formula, method, interatomic distance R(Si-S) of the newly created bond in the first product [Å], Mayer bond order of the new Si-S bond in the first product, Hirshfeld charge of Si in the first product [e], r_H–N (new bond in product 2) [Å], second-product Mayer bond order for the newly created H–N bond
gas-phase protolysis SiH(N(CH3)2)3 + CH3SH → SiH(N(CH3)2)2(SCH3) + HN(CH3)2, ωB97X-D3(BJ), 2.13, 1.13, 0.36, 1.01, 0.98